Computed values

With r2SCAN meta-GGA, we obtain for BiB₃F₁₂ (P6₃/m, hexagonal) an energy above hull of 0.0 meV/atom, a cohesive energy of 4.90 eV/atom, a density of 3.91 g/cm³ and a formation energy with spin-orbit coupling of -2.892 eV/atom.